First-principles data

compound & space group & system & theory & remark & result \\
\hline
alpha-Al2O3 & R-3c & C on Al's site next to C on O's site, in its lowest form at each charge & r2SCAN & the supercell may bias an open shell's anisotropy; not checked against measurements & lowest principal elastic dipole moment at charge 0 (positive sign: defect expands the lattice) -2.1 eV; P$_{2}$ (q = 0), elastic dipole tensor eigenvalue with P$_{1}$ ≤ P$_{2}$ ≤ P$_{3}$ (positive for expansion) 2.1 eV; largest eigenvalue of the defect force-dipole tensor at charge 0 (positive when the defect expands the lattice) 13.5 eV \\
gaseous dioxane & - & name: 1,4-dioxane & binary-encounter-Bethe (BEB) theory on G0W0 levels//ωB97X-D3(BJ) & this method missed its lab check & peak total electron-impact ionisation cross-section 14.0 Å² \\
WSe$_{2}$ & - & primary W recoil, 2H polytype, bonded to 6 Se, 150-atom cell at 0 K, at r2SCAN+rVV10's lattice, kicked along [1 -0.71 -0.29 -0.73], 24° from pointing at a bonded neighbour, on a line that passes 1.0 Å from the Se atom 2.3 Å ahead & r2SCAN molecular dynamics & not checked against measurements & E$_{d}$ (any lasting lattice damage) 26.0 eV; minimum recoil energy to create a vacancy–interstitial pair of either the recoiling atom or another atom 31.1 eV \\
Si2N2O & Cmc21 & F on O's site next to O on N's site, charge +1, spin 1/2, about C1 symmetry, nucleus: N with 3 Si at 1.71 to 1.75 Å, 1.71 Å from the atom with the most spin & HSE06 & this charge is never the stable one & PAW-sphere p spin population of the atom 0.033 electrons \\
clean Cu(111) & - & O atom (bonded to C; O-C 1.14 Å) of intact adsorbed Ni(CO)4, coverage 1.14 per nm² & r2SCAN ΔSCF on r2SCAN+rVV10 geometries & not checked against measurements; a charge-transfer final state, so the main line may lie higher & O 1s binding energy shift relative to O bonded to C in gas-phase Ni(CO)$_{4}$ (work function of the adsorbate-free surface added) -1.93 eV; electronic relaxation part of the work-function-corrected oxygen 1s XPS shift vs. O attached to C in Ni(CO)$_{4}$ vapour (Φ of the adsorbate-free surface added) -2.50 eV \\
Al2SbAs & P-4m2 & interstitial B, an ordered alloy, with the pure elements as reservoirs & HSE06 & a lower state may be missing; not checked against measurements & formation energy with the Fermi level at midgap 3.66 eV; favored charge state for the Fermi level at the gap center 0.00 e; defect formation energy at the valence band maximum (q = +1) 3.08 eV; defect formation energy at the valence band maximum (q = 0) 3.66 eV; defect formation energy at the valence band maximum (q = -1) 4.75 eV \\
amorphous In2O3 & - & In atom (bonded to 5 O at 2.10 to 2.20 Å), defect-free, quenched sample 6 & LAK on r2SCAN geometries & such values missed their lab check, which had only other elements; a learned potential made the glass & ¹¹⁵In NMR quadrupolar coupling parameter C_Q -174 MHz \\
amorphous InZnO_x (In/Zn = 5/1) & - & O atom (bonded to 4 In; 2.82 Å from the defect) at an O vacancy holding one H (charge +1; as H on metal; the missing O was bonded to 3 In; nearest metals In at 2.0 Å, In at 2.3 Å, In at 2.3 Å, Zn at 3.0 Å and In at 3.4 Å) & LAK on r2SCAN geometries & such values missed their lab check; a learned potential made the glass & nuclear quadrupole coupling constant C_Q of ¹⁷O 1.78 MHz \\